Relaxed structures from a DFT study of these cases:
- Pd in place of one Al atom in the top plane of the Al(111) surface
- Pd in place of one Al atom 2.4 Å below the Al(111) surface
- Pd in place of one Al atom 4.7 Å below the Al(111) surface

They can include metastable forms, forms that only their symmetry keeps from distorting, and reference structures, such as a clean host or a free molecule. Many lattices were held, and may come from another functional. Learned potentials proposed many of the starting structures, and made any amorphous part.

A slab (41 Al and 1 Pd atoms), relaxed in rev-vdW-DF2 with the first 14 atoms held:
42
Lattice="7.553 0 0 -3.7765 6.5411 0 0 0 25.2" pbc="T T F"
Al 4.316 0.623 5.5
Al -0.54 1.557 5.5
Al 2.158 2.492 5.5
Al 4.856 3.426 5.5
Al 0 4.361 5.5
Al 2.697 5.295 5.5
Al -2.158 6.23 5.5
Al 5.935 0.311 7.831
Al 1.079 1.246 7.831
Al 3.776 2.18 7.831
Al -1.079 3.115 7.831
Al 1.618 4.049 7.831
Al 4.316 4.984 7.831
Al -0.54 5.918 7.831
Al 2.701 0.933 10.143
Al 5.395 1.872 10.143
Al 0.545 2.806 10.149
Al 3.235 3.736 10.143
Al -1.618 4.667 10.149
Al 1.074 5.609 10.149
Al 0 0.001 10.185
Al 0.001 4.361 12.549
Al 4.315 0.633 12.554
Al -0.548 1.566 12.571
Al 2.168 2.489 12.554
Al 4.849 3.421 12.554
Al 2.696 5.284 12.572
Al -2.145 6.234 12.571
Al 5.951 0.341 14.9
Al 1.099 1.219 14.9
Al -1.112 3.164 14.904
Al 1.595 3.996 14.904
Al 4.285 4.983 14.9
Al -0.479 5.924 14.904
Al 3.778 2.181 14.957
Pd 0.002 0.002 16.944
Al 2.664 0.91 17.292
Al 5.436 1.852 17.293
Al 0.532 2.761 17.266
Al 3.234 3.783 17.292
Al -1.649 4.703 17.266
Al 1.122 5.621 17.267

A slab (41 Al and 1 Pd atoms), relaxed in rev-vdW-DF2 with the first 14 atoms held:
42
Lattice="7.553 0 0 -3.7765 6.5411 0 0 0 25.2" pbc="T T F"
Al 4.316 0.623 5.5
Al -0.54 1.557 5.5
Al 2.158 2.492 5.5
Al 4.856 3.426 5.5
Al 0 4.361 5.5
Al 2.697 5.295 5.5
Al -2.158 6.23 5.5
Al 5.935 0.311 7.831
Al 1.079 1.246 7.831
Al 3.776 2.18 7.831
Al -1.079 3.115 7.831
Al 1.618 4.049 7.831
Al 4.316 4.984 7.831
Al -0.54 5.918 7.831
Al 2.696 0.933 10.138
Al 5.394 1.87 10.142
Al 0.548 2.803 10.148
Al 3.233 3.743 10.148
Al -1.618 4.672 10.138
Al 1.073 5.601 10.147
Al -3.776 6.539 10.137
Al 4.288 0.65 12.528
Al -0.552 1.517 12.526
Al 4.896 3.432 12.528
Al 2.138 2.501 12.562
Al 0.02 4.371 12.561
Al 2.699 5.27 12.56
Al -2.158 6.226 12.574
Pd 1.618 4.045 14.835
Al 5.912 0.274 14.87
Al 1.09 1.273 14.895
Al 3.763 2.214 14.872
Al -1.036 3.104 14.874
Al 4.285 4.97 14.895
Al -0.514 5.889 14.899
Al 5.399 1.865 17.246
Al 0.007 0.022 17.278
Al 2.72 0.918 17.285
Al 0.566 2.851 17.259
Al 3.187 3.73 17.26
Al -1.637 4.66 17.285
Al 1.113 5.561 17.261

A slab (41 Al and 1 Pd atoms), relaxed in rev-vdW-DF2 with the first 14 atoms held:
42
Lattice="7.553 0 0 -3.7765 6.5411 0 0 0 25.2" pbc="T T F"
Al 4.316 0.623 5.5
Al -0.54 1.557 5.5
Al 2.158 2.492 5.5
Al 4.856 3.426 5.5
Al 0 4.361 5.5
Al 2.697 5.295 5.5
Al -2.158 6.23 5.5
Al 5.935 0.311 7.831
Al 1.079 1.246 7.831
Al 3.776 2.18 7.831
Al -1.079 3.115 7.831
Al 1.618 4.049 7.831
Al 4.316 4.984 7.831
Al -0.54 5.918 7.831
Al 0.038 0 10.108
Al 2.713 0.944 10.14
Al 5.398 1.853 10.137
Al 0.54 2.803 10.132
Al 3.22 3.77 10.109
Al -1.637 4.642 10.11
Al 1.062 5.613 10.137
Pd 4.318 0.625 12.425
Al -0.559 1.549 12.471
Al 2.178 2.483 12.468
Al 4.867 3.41 12.461
Al 0.002 4.383 12.472
Al 2.678 5.299 12.459
Al -2.148 6.249 12.462
Al 5.92 0.295 14.697
Al 3.799 2.179 14.695
Al 4.315 4.987 14.736
Al -0.547 5.944 14.695
Al 1.036 1.25 14.753
Al -1.057 3.154 14.756
Al 1.641 4.013 14.755
Al 0.005 0.002 17.108
Al 2.714 0.936 17.063
Al 5.389 1.871 17.067
Al 0.546 2.812 17.134
Al 3.248 3.748 17.106
Al -1.618 4.684 17.105
Al 1.084 5.627 17.066
